First-principles data

a-SiC:H with 42 at.% H (modeled as Si$_{40}$C$_{44}$H$_{60}$), reaction Si-Si + H2O → Si-OH + H-Si of one molecule with one Si-Si bond, at one representative 2.41 Å bond, attacked Si coordinated to 3 C and 1 Si, leaving Si coordinated to 3 C and 1 Si at 100°, 104° and 118° to that bond by transition-state theory on r2SCAN+rVV10 (remark: not checked against measurements; the glass is a bond-switching model; the highest of 2 saddles; no tunnelling or back reaction) → log10(A/s⁻¹) at 25 °C (ZPE term included in A) 13.6, log10 of the rate constant in s⁻¹ from the pre-reaction complex at 400 °C -7.0, base-10 logarithm of the per-bond reaction rate in s⁻¹ under equilibrium with the gas phase (p = 1 bar, T = 400 °C) -14.0, log10(A/s⁻¹) at 400 °C (ZPE term included in A) 12.4, log10 of the rate constant in s⁻¹ from the pre-reaction complex at 900 °C 0.9, base-10 logarithm of the per-bond reaction rate in s⁻¹ under equilibrium with the gas phase (p = 1 bar, T = 900 °C) -5.8
silicon, defect pair of a substitutional germanium dopant and the oxygen interstitial (Ge$_{Si}$–O$_{i}$), charge 0, C1 but nearly Cs symmetry, local vibrational mode: the highest of 2, an asymmetric Si-O-Si stretch by r2SCAN → kinetic energy distribution (KED) fraction for the O atom in the defect 0.80, mode KE fraction on one Si at 1.61 Å from defect O (higher of 2 values) 0.10, fraction of the mode's kinetic energy on a Si atom 1.61 Å from the defect's O atom (smaller fraction of 2 such atoms) 0.10, angle of the mode eigenvector to a ⟨111⟩ axis at the defect's oxygen atom 1 °
non-crystalline In–Ga–Zn oxide with [In]:[Ga]:[Zn] = 2:1:2, O atom (neighbours Ga at 1.85 Å (which has 3 O), Zn at 2.13 Å (5 O), Zn at 2.14 Å (5 O), In at 2.26 Å (5 O); 2.87 Å from the defect) at an O vacancy (charge +1; the missing O was bonded to 2 In, 1 Ga and 1 Zn; nearest metals Ga at 1.8 Å, Zn at 1.9 Å, In at 2.7 Å, In at 2.7 Å and Zn at 3.3 Å) by LAK on r2SCAN geometries (remark: not checked against measurements; a learned potential made the glass; this form is never the stable one in HSE06) → ¹⁷O Fermi contact term -32.0 MHz, oxygen-17 principal hyperfine parameter A of smallest magnitude -22.8 MHz, ¹⁷O hyperfine principal value (intermediate in magnitude) -23.5 MHz, ¹⁷O hyperfine tensor eigenvalue of greatest magnitude -49.6 MHz
oxygen vacancy in low-density amorphous InGaZnO$_4$ (4.75 g/cm³), site mean by HISS (remark: a learned potential made the glass; not checked against measurements) → transition level ε(+2/0) measured down from the CBM 0.74 eV, position of the +2/0 charge-state transition below the conduction band bottom, once each charge state has taken any downhill hop 0.60 eV, ε(+2/0) referenced downward from E$_{CBM}$, both charge states constrained to one site 0.82 eV
overall reaction WO$_2$Cl$_2$(g) + 12 SiHCl$_3$(g) = WSi$_2$(s) + 8 SiCl$_4$(g) + 2 SiCl$_3$OH(g) + 5 H$_2$(g) by rev-vdW-DF2 (remark: this method missed its lab check, putting depositions too far uphill) → electronic reaction energy ΔE$_r$ -3.36 eV, Gibbs free energy of reaction at 200 °C and 1 bar partial pressure of each gas -3.47 eV, Gibbs free energy of reaction at 300 °C and 1 bar partial pressure of each gas -3.49 eV, Gibbs free energy of reaction at 400 °C and 1 bar partial pressure of each gas -3.52 eV
gas-phase reaction Ga(NMe2)(OiPr)2 → Ga(OiPr)2 + NMe2 by a collision-limit estimate on r2SCAN-D4//PBE0-D3(BJ) (remark: not checked against measurements) → upper bound on log10(k∞/s⁻¹) at 200 °C -10.4, upper bound on log10(k∞/s⁻¹) at 300 °C -5.2, upper bound on log10(k∞/s⁻¹) at 400 °C -1.6
a-InZnO (In:Zn = 1:3), H atom (of a hydroxyl; nearest O at 0.994 and 1.82 Å; its O has In at 2.25 Å (which has 5 O), In at 2.27 Å (6 O), In at 2.34 Å (6 O)) at interstitial H (charge -1; as a hydroxyl; nearest metals Zn at 2.6 Å, In at 2.7 Å, In at 2.8 Å, Zn at 2.9 Å and Zn at 2.9 Å) by LAK on r2SCAN geometries (remark: such values missed their lab check, which had only other elements; a learned potential made the glass; it may ionize in a larger cell; metals trap two of the electrons, and in HSE06 such forms are almost never as stable as charge +1) → quadrupolar coupling C_Q(²H) 0.210 MHz, quadrupolar asymmetry parameter η$_Q$ 0.03
dried a-SiO$_2$ with strained, exposed Si sites and 1.4 free OH/nm², reaction GeH4 → GeH3* + H* (with the H going to the surface's O, opening one of the surface's Si-O bonds), 1.45 nm² of surface per supercell by ωB97M-V//r2SCAN+rVV10 (remark: r2SCAN+rVV10 missed its lab check on barriers; one patch of a glass that a learned potential made; the slab has a lower form) → reaction barrier from the adsorbed state 1.56 eV, transition-state energy relative to the separated reactants 1.21 eV
polar orthorhombic (Pca21) ZrO$_2$ with Sr on 3.12% of the cation sites and compensating vacancies on 1.56% of the O sites, (001) film, ε$_{xx}$ = ε$_{yy}$ = -2%, single SQS cell (Zr$_{31}$SrO$_{63}$) by r2SCAN+rVV10 → cell volume divided by the number of cation sites 33.25 Å³, mean polar displacement of the anions from their fluorite sites 0.300 angstrom, mean in-plane stress (tensile positive) -9.2 GPa
m-hafnia, iron interstitial (Fe$_{i}$), charge +1, spin 3/2, about Ci symmetry, nucleus: O with 1 Fe at 2.01 Å and 3 Hf at 2.09 to 2.18 Å, 2.01 Å from the atom with the most spin, mean of 2 alike by HSE06 → ¹⁷O A$_{iso}$ -9.84 MHz, ¹⁷O anisotropic HFCC A$_{aniso}$ (A∥ = A$_{iso}$ + 2A_aniso) -1.91 MHz, Voronoi atomic spin population ρ 0.044 electrons, net s-electron spin within the atom's projector augmented-wave sphere 0.003 electrons, site-projected net spin of p character (PAW sphere) 0.032 electrons
an O vacancy near the interface of amorphous SiO2 on amorphous InGaZnO4 (model 2), 0.5 Å into the amorphous SiO2 from interface 2 by HSE06 (remark: one site in one model; one charge is only metastable; includes a wider rearrangement of the stack; this method missed its lab check) → ε(+2/+1) − E$_{VBM}$, a-InGaZnO$_4$ 3.11 eV
reaction AlH2(Cp)* → AlH2* + (Cp)* on Al/Ir-terminated IrAl(110) by RPBE//rev-vdW-DF2 (remark: the barrier may be far too high, as the path may not begin at the reactant's lowest pose) → apparent activation barrier, referenced to the gas-phase reactant -0.90 eV
aqueous equilibrium C6H22N4⁴⁺ ⇌ C6H21N4³⁺ + H⁺, ligand, in any protonation state: triethylenetetramine by ωB97M-V/C-PCM//B3LYP-D4 with no outer waters and a literature proton hydration energy (remark: the same calculation in ωB97M-V/SMD missed its lab check) → −log₁₀ K$_a$ (T = 25 °C) -5.9
O vacancy near the interface of ZrO$_2$ on SiO$_2$ on Si(001), interface 1: SiO$_2$ on upper Si(001) face, distance into amorphous SiO$_2$: 2.2 Å, nearest neighbors of site: 2 Si by HSE06 (remark: one site in one model) → net spin moment, q = +2 0.00 μB, nearest Si–Si spacing across the vacancy for q = +2 4.00 angstrom
non-crystalline In–Ga–Zn oxide with [In]:[Ga]:[Zn] = 2:1:1, O atom (bonded to 3 In and 1 Zn at 1.96 to 2.30 Å), non-defective cell, melt-quench realization 4 by r2SCAN with semicore states (remark: such values missed their lab check; a learned potential made the glass) → ¹⁷O quadrupolar coupling constant C_Q -2.23 MHz
surface reaction cyclo[CH$_2$CH$_2$CH$_2$CH$_2$CH$_2$](ads) → cyclo[CH$_2$CH$_2$CH$_2$CH$_2$CH](ads) + H(ads) on Mo(321) by RPBE//rev-vdW-DF2 (remark: not checked against measurements) → energy of reaction with all species adsorbed separately -0.86 eV
the aqueous cleavage of the Si-Si bond of Si(SiH3)(OH)2-SiH3 (a cluster model of silicon) by NH3, 3 further explicit waters, etchant at 1 mol/L, associative path by ωB97M-V/C-PCM//B3LYP-D4 (remark: this method missed its lab check) → free energy of the pre-reaction complex with respect to the isolated reactants at 25 °C 17.3 kJ/mol, activation free energy from the separated reactants to the first transition state (Si–N bond formation) at 25 °C 49.5 kJ/mol, Gibbs energy change from the separated reactants to the first intermediate (adduct) at 25 °C 49.9 kJ/mol, Gibbs free energy of TS2 (Si–Si bond cleavage) relative to the separated reactants at 25 °C 93.5 kJ/mol, ΔG(separated reactants → Int2) at 25 °C, with the bond cleaved and a new substituent on the central atom 85.7 kJ/mol, free energy of the H-transfer transition state TS3 relative to the isolated reactants at 25 °C 89.6 kJ/mol
amorphous Si3N4 with 4.3 NH2 and 4.3 NH per nm², reaction N-H* + Ru(tmm)(CO)3 → N-Ru(CO)3(tmm·H)* (Ru(tmm)(CO)3 = tricarbonyl(trimethylenemethane)ruthenium) at a full inhibitor layer of hexafluoroacetylacetone (enol) (bound by Hhfac + NH2* → C5HO2F6* + NH3; 1.7 per nm²), 1.16 nm² cell, gas at 10 Pa by transition-state theory on rev-vdW-DF2//r2SCAN+rVV10 (remark: not checked against measurements; from a constrained structure, not a true saddle; its edge-sharing tetrahedra may be unusually reactive; one patch of a glass that a learned potential made; the product can fall back, so it assumes a further step that takes 1 s; the slab has a lower form; with estimated vibrations) → lg(r$_{net}$ / s⁻¹) per site, competing pathways excluded, T = 150 °C -30.1, lg(r$_{net}$ / s⁻¹) per site, competing pathways excluded, T = 250 °C -26.0, lg(r$_{net}$ / s⁻¹) per site, competing pathways excluded, T = 350 °C -24.0
SiI$_2$N(C(CH$_3$)(NCH$_3$))(CH$_3$)* + I* formation from SiI$_3$N(C(CH$_3$)(NCH$_3$))(CH$_3$)* on (100)-oriented, nickel-terminated δ-Ni$_2$Si (axes chosen so that b < a < c) by RPBE//rev-vdW-DF2 (remark: not checked against measurements; a lower, chelated state may have been missed) → energy of reaction with all species adsorbed separately -1.79 eV
3C-SiC (F-43m) with Al on 6.25% of the Si sites (3.0×10²¹ cm⁻³), periodic array of neutral dopants, at the undoped r2SCAN lattice, no spin-orbit coupling by LAK on r2SCAN geometries (remark: the same calculation in HSE06 missed its lab check) → hole optical mass from rigid-band filling of the pure host to the same carrier concentration 0.736 m₀, unscreened plasma energy E$_p$ for an equal density of holes in the frozen band structure of the undoped crystal 2.38 eV
In vacancy with added H near the amorphous HfO$_2$/amorphous In$_2$O$_3$ interface, in the amorphous In$_2$O$_3$, 3.0 Å away from interface 1 by HSE06 (remark: one site in one model) → net spin moment, q = +1 1 μB, shortest bond distance from the H atom, to a neighbouring O, charge state +1 0.976 angstrom, atomic charge of H in the intrinsic atomic orbital basis, charge state +1 0.38 e, highest Hirshfeld atomic spin density, on O, q = +1 0.55 μB
the reaction Al(hfac)(CH3)* → Al(hfac)* + CH3* on Al-terminated θ-CuAl2(001), hfac: hexafluoroacetylacetonate by optB88-vdW//rev-vdW-DF2 (remark: this method puts whole depositions too far uphill) → energy of reaction with all species adsorbed separately 1.05 eV
Cp overlayer on the (10-15) face of ruthenium, slab area 1.35 × 10⁻¹⁴ cm² per cell by rev-vdW-DF2 → work function at an adsorbate density of 3.0 nm⁻² 3.73 eV, adsorbate Bader charge, averaged over the adlayer, at 3.0 adsorbates/nm² -0.43 e, work function at an adsorbate density of 4.4 nm⁻² 3.82 eV, adsorbate Bader charge, averaged over the adlayer, at 4.4 adsorbates/nm² -0.52 e
non-crystalline In–Ga–Zn oxide with [In]:[Ga]:[Zn] = 2:2:1, Ga atom (bonded to 5 O; 3.63 Å from the defect) at interstitial H (charge -1; as H on metal; nearest metals Zn at 1.6 Å, In at 2.3 Å, In at 2.6 Å, Ga at 3.4 Å and In at 3.6 Å) by r2SCAN (remark: such values missed their lab check; a learned potential made the glass; usually not the lowest form at this charge) → quadrupole interaction constant C_Q of the ⁷¹Ga nucleus -12.8 MHz, quadrupolar asymmetry parameter η$_Q$ 0.49
reaction SiC* → C* + Si* on Co/Si-terminated CoSi(100) by harmonic transition-state theory on r2SCAN+rVV10//rev-vdW-DF2 (remark: the same calculation in rev-vdW-DF2 missed its lab check on barriers; the surface itself rearranges; the slab's lower magnetic state isn't used) → log10 of the backward rate constant in site⁻¹ s⁻¹ at 300 °C and unit coverages 9.9
a Si dangling bond (backed by two N and one O) with added Cl near the interface of SiO2 on Si3N4, 0.7 Å into the amorphous Si3N4 from interface 2 by HISS (remark: one site in one model; the site was built around H, so may be tight; a lower structure may be missing; not checked against measurements) → detachment energy of chlorine as a free atom, with the charge state staying at 0 4.13 eV, dissociation energy for release of a free Cl atom, E$_F$ at midgap of a-Si$_3$N$_4$ 4.13 eV, energy required to remove the Cl atom to a free atom, with the Fermi level at the CBM of amorphous Si$_3$N$_4$ 1.88 eV
clean (110) facet of W, reaction HfCl4 → HfCl3* + Cl* at a full inhibitor layer of trichloro(propyl)silane (bound by Si(nPr)Cl3 → SiC3H7* + 3 Cl*; 1.3 per nm²), less one molecule per cell,, 1.48 nm² of surface per supercell by optB88-vdW//r2SCAN+rVV10 (remark: not checked against measurements) → transition-state energy relative to the separated reactants -2.43 eV, reaction barrier from the adsorbed state 0.32 eV, inhibitor-induced shift in transition-state energy (inhibited minus uninhibited surface, each at its best site) 0.02 eV, E(adsorbed products) − E(separated reactants) -2.72 eV
ordered Hf$_{0.5}$Zr$_{0.5}$O$_2$ (Cmmm, no. 65), gadolinium dopant on a zirconium site (GdZr) by DD-RSH-CAM → d$_{min}$(Gd–O), q = +1 2.13 angstrom, magnitude of the Gd displacement from its lattice site for defect charge +1 0.46 angstrom, d$_{min}$(Gd–O), q = 0 2.20 angstrom, magnitude of the Gd displacement from its lattice site for defect charge 0 0.17 angstrom, d$_{min}$(Gd–O), q = -1 2.24 angstrom, magnitude of the Gd displacement from its lattice site for defect charge -1 0.00 angstrom
4H-silicon carbide (P6$_3$mc, no. 186), aluminum dopant on a carbon site (AlC), 4H structure, defect on C_h with net charge +1 and 2 unpaired electrons, carrier scattering not included, mean over crystal directions by r2SCAN + T-matrix and Boltzmann transport (remark: this method missed its lab check on dopants that give free carriers; the defect's scattering is probably a little low; leaves out scattering by the defect's spin or reorientation; rough, as it's largely extrapolated to long waves) → phonon heat conductivity for 1 × 10²¹ defects per cubic centimeter at 300 K 60.1 W m-1 K-1
the gas-phase oxidative addition Rh(C2H4)2(acac) + NH3 → RhH(C2H4)2(acac)(NH2), acac: acetylacetonate by ωB97M-V//ωB97X-D3(BJ) (remark: this method missed its lab check on activation energies) → activation enthalpy at 298 K relative to the separated reactants on the singlet surface 159.5 kJ/mol
AlTa$_2$C MAX phase (P6$_3$/mmc, no. 194) by LAK (remark: not checked against measurements) → G/A (ballistic) across (0001) 0.232 ×10¹⁵ S/m², G/A (ballistic) across (10-10) 0.624 ×10¹⁵ S/m², G/A (ballistic) across (11-20) 0.643 ×10¹⁵ S/m², G/A (ballistic) across (10-11) 0.616 ×10¹⁵ S/m², ⟨G/A⟩ in the ballistic limit, averaged over all plane normals 0.530 ×10¹⁵ S/m²
O-covered Ir(111) (0.25 ML, fcc sites, 2×2), surface Ir atom (bonded to 9 Ir, and to C of the adsorbate; 1.1 Å below the adsorbate-free surface's top heavy atom) beside intact adsorbed CO, adsorbed at a surface density of 0.98 × 10¹⁴ per cm² by r2SCAN+rVV10 → minimum Ir–Ir bond length 2.73 angstrom, largest bonded Ir–Ir distance 2.84 angstrom, r(Ir_surf–C_ads) 1.84 angstrom